Simulation summary

Hf3Zr2N4 [C2/m], (110) surface, 12.1 Å film
functional: PBEsol
electronic DOS in a window of about ±0.2 eV centered on the Fermi energy: 0.507 states/eV per atom

ZrPd5In4 [P4/mmm], (101) surface, 9.8 Å film
functional: HSE06
electronic DOS in a window of about ±0.2 eV centered on the Fermi energy: 0.401 states/eV per atom

Hf6CN2 [P-31m], (11-20) surface, 8.3 Å film
functional: HSE06
remark: doubtful
electronic DOS in a window of about ±0.2 eV centered on the Fermi energy: 0.611 states/eV per atom

Fe2PdPt(110) [P4/mmm], 5.7 Å film
functional: HSE06
remark: doubtful: the run may have ended in a false, metastable or unconverged electronic or spin state
electronic DOS in a window of about ±0.2 eV centered on the Fermi energy: 0.338 states/eV per atom
spin polarization P close to the Fermi level: -29.47 %
maximum spin magnetic moment on a single atom: 3.602 Bohr magnetons

Pd2SnP [Pnma], (100) surface, 13.8 Å film
functional: MS-B86bl
electronic DOS in a window of about ±0.2 eV centered on the Fermi energy: 0.399 states/eV per atom

Br2Cl4Rb2Ru(100) [I4/mmm], 14.2 Å film
functional: LDA
electronic DOS in a window of about ±0.2 eV centered on the Fermi energy: 0.703 states/eV per atom
spin polarization P close to the Fermi level: -99.66 %
maximum spin magnetic moment on a single atom: 1.361 Bohr magnetons

ordered In0.6Ga0.4Te0.6Se0.4 [I4/mmm]
functional: optPBE-vdW
electronic DOS in a window of about ±0.2 eV centered on the Fermi energy: 0.410 states/eV per atom

Cu2MgSc(10-10) [P6_3/mmc], 7.6 Å film
functional: HSE06
electronic DOS in a window of about ±0.2 eV centered on the Fermi energy: 0.510 states/eV per atom

Co4Fe3, thin film exposing the (001) face, about 10 Å thick ({100} on the underlying cubic axes), with Mn for the outermost Co
functional: HSE06
electronic DOS in a window of about ±0.2 eV centered on the Fermi energy: 0.234 states/eV per atom
spin polarization P close to the Fermi level: -5.23 %
maximum spin magnetic moment on a single atom: 4.012 Bohr magnetons

Y2HfP3 [I4/mmm]
functional: rMS-RPBEl
electronic DOS in a window of about ±0.2 eV centered on the Fermi energy: 0.236 states/eV per atom

LaPdCuSn2 [P21/m], (010) surface, 8.9 Å film
functional: r2SCAN
electronic DOS in a window of about ±0.2 eV centered on the Fermi energy: 0.597 states/eV per atom

Al2Ca2Ga(010) [C2/m], 6.7 Å film
functional: HSE03
electronic DOS in a window of about ±0.2 eV centered on the Fermi energy: 0.362 states/eV per atom

Ir5Mo(100) [C2/m], 12.2 Å film
functional: PBEsol
electronic DOS in a window of about ±0.2 eV centered on the Fermi energy: 1.007 states/eV per atom

GaHfSc2 [P4/mmm]
functional: MS-PBEl
electronic DOS in a window of about ±0.2 eV centered on the Fermi energy: 0.910 states/eV per atom

BiMg4Pd5(110) [P4/mmm], 9.1 Å film
functional: r2SCAN
remark: doubtful
electronic DOS in a window of about ±0.2 eV centered on the Fermi energy: 0.410 states/eV per atom

N3Sc2Zr, thin film exposing the (001) face, about 10 Å thick ({110} on the underlying cubic axes), with In for the outermost Sc
functional: r2SCAN
electronic DOS in a window of about ±0.2 eV centered on the Fermi energy: 0.209 states/eV per atom

Cu2ZnAl2 [Pmmn], (100) surface, 8.1 Å film
functional: TM
electronic DOS in a window of about ±0.2 eV centered on the Fermi energy: 0.355 states/eV per atom

AgIn2Ni2, thin film exposing the (11-20) face, about 9 Å thick, with Co for the outermost Ag
functional: BEEF-vdW
electronic DOS in a window of about ±0.2 eV centered on the Fermi energy: 0.765 states/eV per atom
spin polarization P close to the Fermi level: -30.94 %
maximum spin magnetic moment on a single atom: 1.585 Bohr magnetons

CTiV(110) [I-42d], 9.7 Å film
functional: v2-sregTM
remark: doubtful: the cells may be in different spin or electronic states, so their differences needn't come from the stated change
electronic DOS in a window of about ±0.2 eV centered on the Fermi energy: 0.895 states/eV per atom

AuLa2Rh2(100) [P4/mbm], 11.1 Å film
functional: r2SCAN
electronic DOS in a window of about ±0.2 eV centered on the Fermi energy: 0.446 states/eV per atom

ordered W0.25Mo0.75Ru(11-20) [P-6m2], 5.5 Å film
functional: HSE06
electronic DOS in a window of about ±0.2 eV centered on the Fermi energy: 0.712 states/eV per atom

AsCoHf(100) [Pnma], 9.6 Å film
functional: LDA
electronic DOS in a window of about ±0.2 eV centered on the Fermi energy: 0.670 states/eV per atom

CoTi4Zn3 [P4/mmm]
functional: HSEsol
electronic DOS in a window of about ±0.2 eV centered on the Fermi energy: 0.439 states/eV per atom

GeTi3 [Cmcm]
functional: MVS
electronic DOS in a window of about ±0.2 eV centered on the Fermi energy: 0.649 states/eV per atom

Ag4Si [P-42_1c]
functional: HSEsol
electronic DOS in a window of about ±0.2 eV centered on the Fermi energy: 0.066 states/eV per atom

Pd2Bi [P-62m], (10-10) surface, 6.7 Å film
functional: HSEsol
electronic DOS in a window of about ±0.2 eV centered on the Fermi energy: 0.414 states/eV per atom

CaPtSn(10-10) [P-62m], 6.4 Å film
functional: HSE12s
electronic DOS in a window of about ±0.2 eV centered on the Fermi energy: 0.365 states/eV per atom

Ge4PdPt2 [R-3m]
functional: LDA
electronic DOS in a window of about ±0.2 eV centered on the Fermi energy: 0.344 states/eV per atom

AsBaF(001) [Cmcm], 10.8 Å film
functional: optPBE-vdW
electronic DOS in a window of about ±0.2 eV centered on the Fermi energy: 0.174 states/eV per atom

tellurium (Te) [Pm-3m], (311)-oriented surface, 9.5 Å film
functional: WC
remark: doubtful
electronic DOS in a window of about ±0.2 eV centered on the Fermi energy: 0.429 states/eV per atom

HfIrPdSc(110) [F-43m], 6.9 Å film
functional: PBEsol
electronic DOS in a window of about ±0.2 eV centered on the Fermi energy: 0.710 states/eV per atom

AlAuHf(10-10) [P-62m], 17.5 Å film
functional: r2SCAN+D3(BJ)-ATM
electronic DOS in a window of about ±0.2 eV centered on the Fermi energy: 0.468 states/eV per atom